At the r2SCAN and r2SCAN+rVV10 level, HoAgTe2 (space group P-421m) (remark: signs depend on the cell's orientation) shows an electronic contribution to the electro-optic coefficient r41 of 0.13 pm/V and an electronic contribution to the electro-optic coefficient r63 of 0.12 pm/V.
At the r2SCAN meta-GGA level, Ca5(BO3)3F (space group Cm) (remark: signs depend on the cell's orientation) shows an electronic contribution to the electro-optic coefficient r13 of 0.37 pm/V, an electronic contribution to the electro-optic coefficient r11 of 0.18 pm/V, an electronic contribution to the electro-optic coefficient r33 of 0.01 pm/V, an electronic contribution to the electro-optic coefficient r51 of 0.38 pm/V, an electronic contribution to the electro-optic coefficient r31 of 0.06 pm/V and an electronic contribution to the electro-optic coefficient r42 of -0.31 pm/V.
According to r2SCAN meta-GGA, InGa2N3 (space group Cmc21) (remark: signs depend on the cell's orientation) has an electronic contribution to the electro-optic coefficient r33 of 0.07 pm/V, an electronic contribution to the electro-optic coefficient r13 of 0.05 pm/V, an electronic contribution to the electro-optic coefficient r23 of -0.28 pm/V, an electronic contribution to the electro-optic coefficient r51 of 0.05 pm/V and an electronic contribution to the electro-optic coefficient r42 of -0.28 pm/V.
According to r2SCAN and r2SCAN+rVV10, LiC3O3N3H3Cl (space group R3m) (remark: signs depend on the cell's orientation) has an electronic contribution to the electro-optic coefficient r33 of -0.16 pm/V, an electronic contribution to the electro-optic coefficient r51 of -0.26 pm/V, an electronic contribution to the electro-optic coefficient r22 of -0.75 pm/V and an electronic contribution to the electro-optic coefficient r13 of -0.18 pm/V.
At the r2SCAN and r2SCAN+rVV10 level, Cd3BeSe4 (space group P-43m) (remark: signs depend on the cell's orientation) shows an electronic contribution to the electro-optic coefficient r41 of -1.90 pm/V.
According to r2SCAN meta-GGA, Cu2MgSiSe4 (space group Pmn21) (remark: signs depend on the cell's orientation) has an electronic contribution to the electro-optic coefficient r33 of -1.17 pm/V, an electronic contribution to the electro-optic coefficient r23 of 0.38 pm/V, an electronic contribution to the electro-optic coefficient r42 of 0.38 pm/V, an electronic contribution to the electro-optic coefficient r13 of -0.18 pm/V and an electronic contribution to the electro-optic coefficient r51 of -0.17 pm/V.
At the r2SCAN meta-GGA level, Na3AsS3 (space group P213) (remark: signs depend on the cell's orientation) shows an electronic contribution to the electro-optic coefficient r41 of -0.10 pm/V.
According to r2SCAN and r2SCAN+rVV10, Ag6TaVS8 (space group P-4m2) (remark: signs depend on the cell's orientation) has an electronic contribution to the electro-optic coefficient r13 of -0.01 pm/V and an electronic contribution to the electro-optic coefficient r51 of -0.01 pm/V.